Crystal & Method & Remark & Em(S_Au–V_Au) [eV] & Migration barrier of the S interstitial or interstitialcy [eV] \\
\hline
S diffusion in bulk fcc Au & r2SCAN & this method missed its lab check & 0.50 & 0.35 \\